Relaxed structures from a DFT study of N on O's site in amorphous Ga-Zn oxide (Ga:Zn = 5:1)

They can include metastable forms and reference structures, such as a clean host or a free molecule. Learned potentials proposed many of the starting structures, and made any amorphous part.

A periodic cell (Ga60O102Zn12), relaxed in r2SCAN:
174
Lattice="12.8936 0 0 0 12.8936 0 0 0 12.8936" pbc="T T T"
Ga 10.427 6.951 0.025
O 9.413 1.08 0.116
O 3.96 11.622 0.073
Ga 7.547 1.23 0.173
O 11.999 2.558 0.156
O 2.087 3.06 0.216
O 0.625 5.27 0.228
O 1.206 0.054 0.407
O 3.727 5.692 0.351
O 12.491 7.664 0.437
Ga 12.275 9.543 0.374
O 2.945 8.659 0.538
Ga 5.541 5.263 0.575
Zn 9.977 12.192 0.632
Ga 2.3 4.738 0.941
O 7.902 9.514 0.957
Zn 7.868 7.543 1.052
O 10.886 10.474 1.102
Zn 2.375 1.463 1.331
O 11.147 5.628 1.341
Ga 5.058 12.459 1.311
O 5.711 3.757 1.496
O 8.688 3.855 1.455
O 0.725 10.293 1.492
O 6.267 6.671 1.584
O 9.803 7.882 1.627
Ga 12.194 2.084 1.915
Ga 12.799 6.339 1.893
Ga 0.532 12.084 1.935
O 7.304 1.309 1.998
O 11.756 0.22 2.115
Ga 2.28 9.342 2.075
Ga 9.363 9.906 2.074
O 3.917 0.703 2.243
Ga 7.204 3.149 2.319
Ga 10.079 4.565 2.385
O 9.199 11.873 2.449
O 1.49 5.277 2.538
O 6.057 11.726 2.624
O 0.981 2.049 2.689
O 11.263 3.263 2.962
O 1.671 7.885 3.003
O 3.455 10.246 3.124
Ga 5.866 6.846 3.325
Ga 7.624 12.769 3.34
Ga 10.246 7.431 3.376
O 12.092 7.221 3.512
Zn 5.372 10.172 3.484
Ga 2.514 6.358 3.614
O 1.301 12.338 3.606
Ga 10.582 12.839 3.586
O 9.518 5.776 3.713
O 4.262 5.98 3.829
O 9.478 9.1 3.791
Ga 4.537 0.655 3.988
O 6.119 8.528 3.977
O 9.22 1.055 4.106
O 7.417 3.541 4.079
Ga 0.922 1.094 4.3
O 6.332 0.757 4.48
O 4.427 2.434 4.608
Ga 0.49 8.029 4.643
O 7.903 11.343 4.6
O 0.663 9.882 4.658
Zn 2.469 10.917 4.678
Zn 11.886 3.164 4.784
O 10.911 11.512 4.818
O 12.036 1.154 4.91
O 6.64 6.203 4.873
Zn 8.279 5.07 5.055
Ga 6.284 2.547 5.161
O 1.616 6.6 5.189
Ga 9.473 10.308 5.224
O 3.742 12.434 5.24
Ga 9.247 2.068 5.634
Ga 4.849 5.528 5.623
O 1.769 2.012 5.702
Ga 12.212 10.471 5.72
O 10.21 3.643 5.754
Ga 6.469 8.083 5.83
Ga 3.508 2.867 6.131
O 12.738 4.339 6.074
O 10.887 9.246 6.14
O 5.929 9.993 6.128
O 3.107 4.653 6.171
Ga 7.133 11.44 6.254
O 7.623 2.395 6.449
O 5.585 3.983 6.366
O 2.994 9.752 6.381
Ga 1.386 5.301 6.46
O 4.924 7.146 6.529
O 0.253 8.149 6.635
Zn 11.374 0.263 6.704
O 8.797 10.818 6.87
Ga 11.135 4.699 6.998
O 8.234 5.182 7.008
O 7.853 8.08 7.047
Ga 3.844 12.85 7.045
O 9.663 0.99 7.105
O 10.657 6.467 7.113
O 12.466 11.569 7.165
Ga 1.261 1.589 7.436
Ga 1.837 8.727 7.356
Ga 4.557 9.952 7.359
O 6.701 12.829 7.355
O 4.031 1.733 7.491
Ga 11.466 8.129 7.568
O 2.037 12.809 7.612
Ga 6.861 4.235 7.742
Ga 8.88 6.727 7.865
Ga 7.988 1.224 7.956
O 12.416 1.387 8.004
O 2.697 7.308 8.14
O 4.553 11.601 8.148
O 0.951 5.428 8.238
Ga 8.666 9.727 8.312
Ga 4.566 7.014 8.369
Ga 0.922 11.619 8.418
O 1.836 2.822 8.656
O 9.772 8.305 8.723
O 4.993 8.756 8.72
O 11.403 4.261 8.811
O 5.807 5.569 8.752
O 1.561 9.95 8.769
O 7.301 2.845 8.899
O 7.097 10.368 8.972
Ga 6.289 12.099 9.12
Ga 0.373 3.887 9.225
O 12.257 8.512 9.256
Zn 3.51 1.935 9.523
Ga 1.96 6.285 9.547
O 8.03 0.222 9.584
O 8.836 5.873 9.598
O 9.987 10.688 9.554
Ga 12.299 1.008 9.796
O 5.45 0.788 9.926
O 0.501 12.442 10.074
Ga 10.366 5.02 10.183
O 3.711 6.206 10.221
Ga 5.884 9.451 10.239
Ga 10.849 9.169 10.285
Ga 6.363 2.312 10.393
O 4.729 3.246 10.395
Ga 5.083 4.997 10.382
Ga 0.864 9.322 10.399
Ga 9.403 12.218 10.378
O 12.797 2.59 10.602
O 10.719 0.698 10.66
O 0.974 4.918 10.717
O 5.513 11.219 10.678
O 1.424 7.556 10.902
O 3.057 0.564 11.005
Zn 7.78 6.753 10.98
O 7.351 8.627 11.054
O 9.881 3.685 11.346
O 11.296 6.21 11.317
O 4.597 8.75 11.434
O 2.055 10.535 11.361
Ga 4.723 12.695 11.417
O 12.325 9.868 11.454
Ga 1.707 12.347 11.59
O 6.226 5.515 11.735
Ga 0.164 6.46 11.76
O 9.987 8.58 11.832
Ga 10.511 2.095 11.945
O 7.301 2.652 11.923
O 8.865 11.474 11.986
Ga 0.532 3.468 12.14
Zn 3.554 7.259 12.063
Ga 8.474 9.681 12.092
Ga 3.565 9.971 12.289
Zn 8.336 4.274 12.454
O 8.685 6.23 12.653
O 5.958 0.327 12.761

A periodic cell (Ga60NO101Zn12, charge +1), relaxed in r2SCAN:
174
Lattice="12.8936 0 0 0 12.8936 0 0 0 12.8936" pbc="T T T"
O 9.217 1.121 0.13
O 3.802 11.654 0.06
Ga 7.344 1.361 0.17
O 11.909 2.523 0.226
O 3.836 5.566 0.2
Ga 12.166 9.834 0.23
O 2.02 3.069 0.265
O 12.31 7.979 0.301
O 0.99 5.927 0.491
Zn 9.754 12.21 0.471
Ga 5.615 5.229 0.558
O 2.959 8.636 0.561
O 1.34 0.096 0.688
O 7.831 9.494 0.805
Ga 2.361 4.756 0.952
Zn 7.858 7.528 0.977
O 10.746 10.623 1.062
O 11.276 5.781 1.275
Ga 4.883 12.545 1.295
O 5.94 3.702 1.377
O 8.858 3.885 1.422
Zn 2.361 1.628 1.531
O 0.641 10.341 1.497
O 6.281 6.664 1.577
O 9.784 7.95 1.56
Ga 12.803 6.829 1.786
O 7.263 1.343 2.019
Ga 12.135 2.087 2.014
Ga 9.258 9.878 1.957
Ga 2.105 9.226 2.056
Ga 0.52 12.114 2.103
O 11.736 0.235 2.192
O 3.897 0.796 2.345
Ga 7.389 3.196 2.34
Ga 10.25 4.674 2.331
O 8.975 11.899 2.305
O 5.917 11.699 2.519
O 2.104 4.649 2.718
O 0.897 1.995 2.803
O 1.53 7.566 2.766
O 11.361 3.371 3.055
O 3.282 10.155 3.079
Ga 7.438 12.682 3.196
Ga 5.905 6.896 3.32
Ga 10.167 7.49 3.35
Zn 5.18 10.139 3.327
Ga 10.36 12.69 3.372
O 12.011 7.358 3.494
Ga 2.55 6.121 3.588
O 9.57 5.797 3.683
O 9.186 9.053 3.678
O 1.16 12.299 3.831
O 4.347 6.074 3.918
O 6.036 8.612 3.948
Ga 4.607 0.753 4.052
O 7.465 3.639 4.074
O 9.522 1.127 4.215
Ga 1.023 1.14 4.43
O 10.848 11.283 4.414
O 6.429 0.716 4.498
O 0.738 9.697 4.521
O 7.891 11.361 4.524
O 4.633 2.482 4.732
Ga 0.468 7.868 4.686
Zn 2.474 10.949 4.676
Zn 12.052 3.304 4.862
O 6.767 6.345 4.866
Zn 8.352 5.099 5.06
Ga 9.402 10.236 5.087
Ga 6.486 2.558 5.199
O 1.691 6.551 5.161
O 3.885 12.385 5.175
Ga 12.147 10.349 5.317
O 2.045 2.067 5.643
Ga 4.945 5.563 5.65
O 12.496 1.47 5.652
Ga 9.616 1.932 5.838
Ga 6.467 8.141 5.763
O 10.832 9.066 5.842
O 10.38 3.622 5.92
Ga 7.122 11.61 6.138
Ga 3.602 2.907 6.208
O 12.851 4.525 6.174
O 6.055 10.038 6.228
O 3.259 4.716 6.337
O 3.039 9.796 6.317
O 7.872 2.359 6.4
O 5.76 4.054 6.382
O 5.007 7.194 6.55
Ga 1.537 5.361 6.608
O 0.275 8.097 6.641
O 8.878 10.89 6.787
Ga 3.705 -0.001 6.952
O 8.31 5.262 7.012
O 7.849 8.091 7.039
O 12.176 11.122 6.953
O 1.843 12.707 7.047
Ga 0.861 1.477 7.121
Ga 11.248 4.759 7.104
O 10.747 6.528 7.271
Ga 1.833 8.837 7.289
Ga 4.572 10.04 7.333
O 6.713 12.89 7.34
O 9.732 0.887 7.395
Ga 11.462 8.284 7.494
O 4.028 1.709 7.553
Zn 10.575 12.077 7.573
Ga 6.909 4.403 7.801
Ga 8.973 6.773 7.887
Ga 7.958 1.32 7.975
O 2.72 7.392 8.021
Ga 8.36 9.623 8.041
Ga 0.718 11.612 7.962
O 4.48 11.695 8.098
O 1.521 2.602 8.427
Ga 4.617 7.102 8.364
O 12.669 0.234 8.515
O 1.142 5.323 8.456
O 9.764 8.593 8.638
O 4.955 8.86 8.737
O 1.528 10.12 8.664
O 5.853 5.686 8.817
O 7.228 2.928 8.863
O 11.483 4.224 8.9
O 7.116 10.497 8.999
Ga 6.174 12.189 9.072
O 12.222 8.748 9.198
Ga 0.395 3.752 9.344
O 10.203 11.203 9.346
Zn 3.377 1.882 9.45
Ga 2.027 6.513 9.485
O 7.828 0.384 9.636
O 8.931 5.949 9.586
O 5.292 0.851 9.908
Ga 10.813 9.564 10.087
Ga 12.275 0.523 10.24
Ga 10.434 5.067 10.226
O 3.724 6.338 10.209
Ga 5.882 9.512 10.242
Ga 6.255 2.367 10.331
O 4.603 3.308 10.302
Ga 0.849 9.454 10.318
Ga 5.03 5.044 10.397
Ga 9.226 12.391 10.355
O 0.076 2.17 10.633
O 5.438 11.269 10.655
O 10.554 0.784 10.764
O 1.288 7.589 10.797
Zn 7.737 6.729 10.913
O 7.396 8.616 10.864
O 2.87 0.477 10.975
O 0.718 4.628 11.028
O 11.346 6.292 11.298
O 2.177 10.452 11.32
N 12.376 10.489 11.3
O 12.878 11.932 11.301
O 9.873 3.758 11.378
Ga 4.605 12.739 11.362
O 4.752 8.734 11.551
O 6.273 5.51 11.694
O 10.103 8.827 11.671
O 7.237 2.718 11.84
Ga 0.216 6.362 11.774
O 8.714 11.467 11.841
Ga 10.362 2.152 12.036
Ga 8.449 9.659 11.961
Ga 1.84 12.185 11.983
Ga 0.523 3.094 12.136
Zn 3.67 7.248 12.178
Ga 3.627 9.919 12.316
Zn 8.314 4.345 12.453
O 8.744 6.332 12.569
O 5.766 0.433 12.756
Ga 10.485 7.114 12.825

A periodic cell (Ga60NO101Zn12, charge +1), relaxed in HSE06:
174
Lattice="12.8936 0 0 0 12.8936 0 0 0 12.8936" pbc="T T T"
O 9.205 1.121 0.107
O 3.819 11.651 0.054
Ga 7.337 1.378 0.162
O 11.91 2.514 0.23
O 3.838 5.568 0.217
Ga 12.163 9.841 0.227
O 2.009 3.079 0.264
O 12.3 7.988 0.307
O 0.982 5.935 0.486
Zn 9.723 12.207 0.474
Ga 5.616 5.233 0.558
O 2.968 8.645 0.564
O 1.349 0.081 0.684
O 7.845 9.493 0.806
Ga 2.351 4.764 0.946
Zn 7.851 7.529 0.981
O 10.74 10.622 1.058
O 5.989 3.708 1.35
O 11.278 5.793 1.289
Ga 4.89 12.55 1.287
O 8.883 3.882 1.439
Zn 2.359 1.625 1.523
O 0.638 10.341 1.498
O 6.276 6.66 1.589
O 9.779 7.945 1.566
Ga 12.802 6.844 1.783
O 7.281 1.343 2.007
Ga 12.139 2.083 2.019
Ga 9.268 9.872 1.956
Ga 2.1 9.224 2.053
Ga 0.522 12.114 2.1
O 11.742 0.235 2.201
O 3.908 0.798 2.337
Ga 7.41 3.189 2.341
Ga 10.267 4.677 2.346
O 8.979 11.9 2.315
O 5.922 11.689 2.498
O 2.111 4.661 2.71
O 0.9 1.98 2.801
O 1.525 7.566 2.759
O 11.383 3.378 3.055
O 3.278 10.135 3.083
Ga 7.429 12.672 3.187
Ga 5.885 6.902 3.324
Ga 10.175 7.488 3.347
Zn 5.176 10.13 3.306
Ga 10.363 12.69 3.377
O 12.013 7.365 3.497
Ga 2.536 6.126 3.59
O 9.582 5.8 3.692
O 9.204 9.057 3.676
O 1.166 12.297 3.822
O 4.33 6.089 3.926
Ga 4.604 0.76 4.047
O 6.032 8.61 3.951
O 7.459 3.641 4.069
O 9.563 1.142 4.221
Ga 1.029 1.131 4.428
O 10.85 11.282 4.415
O 6.423 0.729 4.466
O 0.73 9.691 4.535
O 7.896 11.375 4.532
O 4.635 2.479 4.739
Ga 0.456 7.869 4.7
Zn 2.477 10.942 4.673
Zn 12.049 3.296 4.876
O 6.749 6.349 4.861
Zn 8.331 5.113 5.051
Ga 9.407 10.24 5.081
Ga 6.486 2.556 5.188
O 1.673 6.546 5.16
O 3.881 12.398 5.171
Ga 12.143 10.35 5.324
O 2.055 2.052 5.639
Ga 4.932 5.563 5.649
O 12.517 1.47 5.651
Ga 9.611 1.931 5.846
Ga 6.459 8.134 5.766
O 10.39 3.608 5.946
O 10.837 9.072 5.851
Ga 3.599 2.902 6.204
O 12.845 4.533 6.179
O 6.054 10.027 6.233
Ga 7.131 11.585 6.151
O 3.25 4.709 6.325
O 3.037 9.8 6.335
O 7.864 2.346 6.391
O 5.756 4.06 6.374
Ga 1.533 5.353 6.607
O 5.004 7.187 6.552
O 0.275 8.101 6.65
O 8.874 10.869 6.782
Ga 3.7 -0.001 6.947
O 12.181 11.14 6.945
O 8.296 5.265 7.012
O 7.842 8.08 7.041
Ga 0.87 1.474 7.118
Ga 11.249 4.76 7.11
O 1.844 12.707 7.06
O 10.743 6.527 7.274
Ga 1.831 8.84 7.298
Ga 4.575 10.04 7.339
O 6.722 12.878 7.334
O 9.722 0.883 7.393
Ga 11.456 8.282 7.498
O 4.015 1.707 7.55
Zn 10.575 12.076 7.582
Ga 6.896 4.404 7.794
Ga 8.971 6.768 7.887
Ga 7.952 1.315 7.968
O 2.724 7.403 8.033
Ga 8.354 9.609 8.038
Ga 0.715 11.614 7.964
O 4.489 11.699 8.084
O 1.5 2.601 8.424
Ga 4.614 7.106 8.362
O 12.675 0.226 8.527
O 1.161 5.319 8.458
O 9.758 8.589 8.636
O 4.96 8.858 8.738
O 1.512 10.12 8.668
O 7.222 2.926 8.848
O 5.832 5.68 8.812
O 11.488 4.241 8.907
O 7.113 10.49 8.988
Ga 6.179 12.189 9.067
O 12.208 8.762 9.194
Ga 0.393 3.755 9.344
O 10.194 11.202 9.351
Zn 3.394 1.881 9.453
Ga 2.028 6.517 9.487
O 7.832 0.379 9.625
O 8.933 5.951 9.587
O 5.304 0.854 9.91
Ga 10.81 9.571 10.088
Ga 12.279 0.52 10.245
Ga 10.43 5.068 10.231
O 3.714 6.337 10.221
Ga 5.883 9.517 10.242
Ga 6.26 2.375 10.322
O 4.613 3.314 10.299
Ga 0.839 9.454 10.32
Ga 5.023 5.051 10.396
Ga 9.225 12.394 10.357
O 0.078 2.164 10.638
O 5.444 11.274 10.641
O 10.561 0.774 10.77
O 1.258 7.584 10.781
Zn 7.738 6.731 10.918
O 7.391 8.623 10.875
O 2.88 0.467 10.975
O 0.702 4.623 11.03
O 11.338 6.285 11.313
O 2.175 10.449 11.324
N 12.387 10.506 11.304
O 12.882 11.916 11.293
O 9.885 3.75 11.378
Ga 4.615 12.738 11.358
O 4.752 8.748 11.55
O 6.252 5.531 11.693
O 10.103 8.834 11.666
O 7.24 2.725 11.827
Ga 0.208 6.356 11.77
O 8.712 11.463 11.834
Ga 10.368 2.144 12.035
Ga 8.452 9.66 11.963
Ga 1.845 12.181 11.977
Ga 0.516 3.091 12.136
Zn 3.695 7.252 12.191
Ga 3.625 9.923 12.315
Zn 8.341 4.337 12.472
O 8.742 6.333 12.573
O 5.768 0.439 12.752
Ga 10.484 7.115 12.834

A periodic cell (Ga60O102Zn12), relaxed in HSE06:
174
Lattice="12.8936 0 0 0 12.8936 0 0 0 12.8936" pbc="T T T"
Ga 10.415 6.947 0.019
O 9.4 1.068 0.095
O 3.979 11.622 0.066
Ga 7.54 1.243 0.168
O 11.996 2.536 0.163
O 2.079 3.07 0.224
O 0.602 5.248 0.212
O 1.219 0.048 0.414
O 3.724 5.694 0.35
O 12.498 7.659 0.438
Ga 12.278 9.538 0.376
O 2.951 8.673 0.547
Ga 5.537 5.268 0.575
Zn 9.948 12.174 0.618
Ga 2.286 4.754 0.921
O 7.913 9.504 0.949
Zn 7.859 7.536 1.051
O 10.881 10.461 1.095
Zn 2.374 1.47 1.341
O 11.137 5.633 1.344
Ga 5.063 12.467 1.308
O 5.73 3.763 1.482
O 8.696 3.857 1.468
O 0.721 10.295 1.495
O 6.257 6.667 1.597
O 9.799 7.871 1.625
Ga 12.191 2.077 1.925
Ga 12.781 6.343 1.884
Ga 0.536 12.087 1.938
O 7.316 1.315 1.991
O 11.763 0.217 2.132
Ga 2.283 9.356 2.079
Ga 9.368 9.892 2.066
O 3.928 0.705 2.245
Ga 7.208 3.15 2.319
Ga 10.084 4.566 2.395
O 9.197 11.863 2.443
O 1.485 5.337 2.502
O 6.075 11.719 2.599
O 0.976 2.051 2.697
O 11.272 3.27 2.962
O 1.713 7.931 3.061
O 3.457 10.275 3.111
Ga 5.843 6.849 3.331
Ga 7.617 12.765 3.334
Ga 10.257 7.429 3.369
O 12.104 7.247 3.495
Zn 5.371 10.168 3.451
Ga 2.506 6.372 3.623
O 1.304 12.348 3.602
Ga 10.564 12.815 3.571
O 9.536 5.778 3.722
O 4.248 5.981 3.838
O 9.484 9.095 3.782
Ga 4.531 0.661 3.991
O 6.097 8.525 3.984
O 9.227 1.049 4.104
O 7.407 3.545 4.075
Ga 0.92 1.093 4.305
O 6.326 0.762 4.458
O 4.43 2.432 4.617
Ga 0.498 8.043 4.649
O 7.909 11.35 4.602
O 0.663 9.895 4.685
Zn 2.475 10.916 4.68
Zn 11.879 3.16 4.79
O 10.911 11.503 4.806
O 12.049 1.16 4.927
O 6.625 6.207 4.87
Zn 8.264 5.078 5.049
Ga 6.286 2.545 5.157
O 1.584 6.577 5.181
Ga 9.479 10.302 5.213
O 3.741 12.445 5.244
Ga 9.247 2.06 5.632
Ga 4.844 5.524 5.626
O 1.772 2.005 5.709
Ga 12.206 10.481 5.73
O 10.212 3.63 5.768
Ga 6.46 8.078 5.835
Ga 3.505 2.863 6.13
O 12.735 4.334 6.083
O 10.896 9.244 6.135
O 5.938 9.983 6.142
O 3.105 4.645 6.167
Ga 7.141 11.423 6.255
O 7.622 2.38 6.435
O 5.588 3.983 6.365
O 2.999 9.755 6.402
Ga 1.384 5.288 6.459
O 4.922 7.136 6.534
O 0.26 8.154 6.638
Zn 11.386 0.286 6.71
O 8.797 10.79 6.856
Ga 11.137 4.695 7.002
O 8.226 5.182 7.007
O 7.847 8.063 7.043
Ga 3.831 12.848 7.047
O 9.663 0.992 7.103
O 10.66 6.461 7.118
O 12.457 11.576 7.173
Ga 1.27 1.588 7.445
Ga 1.835 8.737 7.369
Ga 4.565 9.954 7.366
O 6.721 12.816 7.352
O 4.009 1.729 7.491
Ga 11.467 8.125 7.563
O 2.03 12.804 7.618
Ga 6.853 4.242 7.741
Ga 7.991 1.221 7.948
Ga 8.883 6.723 7.86
O 12.43 1.384 8.021
O 4.566 11.608 8.136
O 0.975 5.418 8.237
O 2.696 7.323 8.155
Ga 8.666 9.72 8.308
Ga 4.56 7.019 8.37
Ga 0.908 11.628 8.427
O 1.829 2.814 8.672
O 9.769 8.303 8.713
O 4.998 8.756 8.723
O 11.413 4.27 8.814
O 5.793 5.568 8.752
O 1.537 9.958 8.777
O 7.299 2.844 8.884
O 7.104 10.366 8.971
Ga 6.299 12.101 9.114
Ga 0.379 3.894 9.232
O 12.247 8.512 9.252
Zn 3.511 1.942 9.533
O 8.042 0.22 9.573
O 8.843 5.874 9.595
Ga 1.959 6.29 9.551
O 9.986 10.681 9.551
Ga 12.308 1.016 9.809
O 5.468 0.79 9.93
O 0.509 12.454 10.085
Ga 10.366 5.014 10.182
O 3.706 6.21 10.222
Ga 5.885 9.457 10.239
Ga 10.847 9.165 10.277
Ga 6.37 2.319 10.382
O 4.741 3.252 10.387
Ga 5.073 5.003 10.381
Ga 0.858 9.321 10.404
Ga 9.408 12.214 10.368
O 12.793 2.6 10.612
O 10.727 0.69 10.66
O 0.975 4.928 10.712
O 5.521 11.225 10.665
O 1.405 7.555 10.898
O 3.071 0.556 11.008
Zn 7.773 6.746 10.976
O 7.344 8.625 11.054
O 9.895 3.675 11.345
O 11.288 6.202 11.324
O 4.595 8.769 11.437
O 2.05 10.536 11.369
Ga 4.738 12.695 11.413
O 12.321 9.854 11.457
Ga 1.719 12.349 11.595
O 6.202 5.531 11.734
Ga 0.155 6.451 11.753
O 9.984 8.57 11.819
Ga 10.513 2.083 11.944
O 7.303 2.657 11.913
O 8.871 11.456 11.967
Zn 3.573 7.269 12.068
Ga 8.476 9.669 12.084
Ga 0.519 3.463 12.152
Ga 3.56 9.979 12.292
Zn 8.362 4.261 12.466
O 8.677 6.227 12.65
O 5.961 0.333 12.76

A periodic cell (Ga60O102Zn12), relaxed in r2SCAN:
174
Lattice="12.8936 0 0 0 12.8936 0 0 0 12.8936" pbc="T T T"
O 9.389 1.109 0.087
O 12.013 2.595 0.139
O 2.114 3.074 0.148
O 3.948 11.615 0.071
Ga 7.523 1.26 0.205
O 3.814 5.611 0.232
O 12.331 7.858 0.347
Ga 12.164 9.704 0.287
O 1.194 0.054 0.358
O 0.926 5.776 0.534
O 2.857 8.633 0.497
Ga 5.596 5.236 0.551
Zn 9.935 12.265 0.699
O 7.783 9.472 0.874
Ga 2.396 4.709 0.985
Zn 7.853 7.518 0.986
O 10.775 10.534 1.087
Zn 2.435 1.488 1.265
O 11.229 5.754 1.316
Ga 5.009 12.486 1.307
O 8.775 3.902 1.446
O 5.815 3.738 1.461
O 0.65 10.296 1.479
O 6.267 6.666 1.568
O 9.747 7.926 1.585
Ga 12.791 6.732 1.841
Ga 12.231 2.111 1.904
Ga 0.54 12.111 1.906
O 7.357 1.349 2.044
Ga 2.113 9.198 2.042
Ga 9.209 9.946 2.017
O 11.744 0.246 2.111
O 3.926 0.769 2.24
Ga 7.299 3.2 2.335
Ga 10.19 4.642 2.333
O 8.903 11.812 2.275
O 1.04 1.975 2.574
O 2.08 4.649 2.747
O 1.498 7.565 2.764
O 5.793 11.853 2.819
O 11.345 3.331 2.947
O 3.321 10.007 3.118
Ga 5.892 6.891 3.306
Ga 10.164 7.474 3.343
Zn 5.232 10.143 3.397
Ga 7.782 12.834 3.374
O 12.005 7.333 3.54
Ga 2.524 6.143 3.585
O 1.295 12.293 3.602
O 9.569 5.774 3.711
O 9.323 9.093 3.742
Ga 10.971 0.192 3.857
Ga 4.731 0.541 3.946
O 4.319 6.103 3.903
O 6.099 8.593 3.947
O 7.444 3.579 4.094
O 9.38 1.005 4.244
Ga 1.084 1.121 4.215
O 6.509 0.721 4.573
Zn 2.493 10.898 4.641
O 7.964 11.354 4.602
O 10.989 11.428 4.629
O 4.563 2.326 4.662
Ga 0.432 7.93 4.721
O 0.733 9.769 4.659
O 12.204 1.277 4.765
Zn 11.983 3.259 4.776
O 6.736 6.296 4.848
Zn 8.313 5.073 5.043
O 1.653 6.574 5.149
Ga 9.506 10.324 5.11
Ga 6.402 2.526 5.206
O 3.812 12.374 5.188
Ga 4.909 5.535 5.62
Ga 12.249 10.476 5.613
O 1.813 2.032 5.66
Ga 6.478 8.101 5.766
Ga 9.461 1.931 5.855
O 10.351 3.548 5.884
O 10.915 9.21 6.01
Ga 3.537 2.826 6.093
O 12.823 4.417 6.114
O 3.186 4.639 6.19
O 6.061 10.006 6.217
Ga 7.162 11.554 6.202
O 3.058 9.751 6.343
O 5.69 4.009 6.356
O 7.771 2.393 6.484
Ga 1.49 5.332 6.526
O 5.001 7.15 6.536
O 0.282 8.064 6.67
O 8.909 10.851 6.862
O 8.288 5.2 7.002
O 7.861 8.045 7.029
Ga 3.772 12.832 6.987
Ga 11.225 4.704 7.06
O 10.717 6.487 7.176
O 12.312 11.339 7.236
O 9.624 0.798 7.338
Ga 1.114 1.551 7.337
Ga 1.868 8.764 7.312
Ga 4.596 9.98 7.348
O 1.926 12.746 7.406
O 6.709 12.842 7.387
O 4.031 1.692 7.472
Ga 11.468 8.207 7.539
Zn 10.493 12.003 7.653
Ga 6.898 4.29 7.764
O 12.317 1.284 7.915
Ga 8.957 6.708 7.877
Ga 7.93 1.271 8.039
O 2.743 7.314 8.042
Ga 8.394 9.55 8.079
O 4.524 11.629 8.129
O 1.062 5.395 8.347
Ga 4.618 7.034 8.359
Ga 0.868 11.599 8.352
O 1.805 2.759 8.568
O 9.75 8.469 8.682
O 5.007 8.783 8.719
O 1.596 9.954 8.736
O 5.85 5.604 8.776
O 7.256 2.887 8.926
O 11.485 4.283 8.866
O 7.127 10.408 9.011
Ga 6.245 12.125 9.127
O 12.216 8.645 9.213
Ga 0.437 3.849 9.283
O 10.227 11.06 9.428
Zn 3.492 1.923 9.464
Ga 2.017 6.425 9.511
O 8.92 5.917 9.593
O 7.928 0.283 9.674
Ga 12.229 0.955 9.682
O 5.392 0.816 9.937
O 0.482 12.42 10.001
Ga 10.441 5.061 10.221
O 3.734 6.262 10.194
Ga 10.815 9.389 10.191
Ga 5.843 9.466 10.264
Ga 6.317 2.332 10.423
O 4.684 3.273 10.378
Ga 5.075 5.015 10.39
Ga 0.814 9.356 10.361
Ga 9.346 12.325 10.444
O 12.859 2.448 10.54
O 10.687 0.768 10.655
O 5.483 11.238 10.663
O 1.348 7.56 10.838
O 0.879 4.791 10.94
Zn 7.783 6.748 10.943
O 3.02 0.565 10.992
O 7.311 8.604 11
O 9.89 3.718 11.338
O 11.354 6.25 11.333
O 2.024 10.535 11.336
O 12.291 10.037 11.379
Ga 4.686 12.705 11.424
O 4.568 8.772 11.461
Ga 1.65 12.347 11.527
O 6.282 5.498 11.702
O 9.965 8.687 11.711
Ga 0.221 6.41 11.836
Ga 10.507 2.129 11.941
O 7.287 2.668 11.933
Ga 8.411 9.687 12.043
O 8.826 11.467 11.958
Ga 0.603 3.243 12.056
Zn 3.608 7.248 12.133
Ga 3.497 9.973 12.3
Zn 8.35 4.296 12.448
O 8.73 6.264 12.597
O 5.948 0.328 12.78
Ga 10.45 7.062 12.862
